Calculated properties

Formula & Space group & Case & Method & Remark & ⁶⁹Ga isotropic hyperfine coupling [MHz] & Axial hyperfine coupling constant b of ⁶⁹Ga (with A∥ = a + 2b) [MHz] \\
\hline
wurtzite GaN & - & K dopant on a Ga site, charge -1, spin 1/2, about Cs symmetry, nucleus: Ga with 4 N at 1.93 to 1.96 Å, 1.96 Å from the atom with the most spin & PBEsol on HSE06 geometries & the isotropic part lacks core polarization & -59.7 & -2.13 \\
monoclinic Ga₂O₃ & - & Mg–C defect pair (Mg_{Ga}–C_{O}), charge 0, spin 1/2, on the O site with 3 Ga at a mean 1.91 Å and the Ga site with 6 O at a mean 2.00 Å, about C1 symmetry, nucleus: Ga with 5 O at 1.97 to 2.08 Å and 1 C at 2.02 Å, 2.02 Å from the atom with the most spin & r²SCAN on HSE06 geometries & the isotropic part lacks core polarization; in a test radical the isotropic part was over 25% off the all-electron value & -58.1 & 6.76 \\
zincblende GaP & - & P-on-Ga antisite, charge +1, spin 1/2, about C3v symmetry, nucleus: Ga with 4 P at 2.34 to 2.36 Å, 2.34 Å from the atom with the most spin, mean of 3 alike & PBEsol on HSE06 geometries & the isotropic part lacks core polarization & -18.5 & 1.52 \\
zinc-blende GaAs & F-43m & As on Ga's site next to Ga on As's site, charge -1, spin 1/2, about C3v symmetry, nucleus: Ga with 1 Ga at 2.39 Å and 3 As at 2.47 to 2.50 Å, 4.63 Å from the atom with the most spin, mean of 3 alike & r²SCAN on HSE06 geometries & this charge is never the stable one; rough, as it's sensitive to the k-mesh; the isotropic part lacks core polarization; in a test radical the isotropic part was over 25% off the all-electron value & -8.08 & 0.54 \\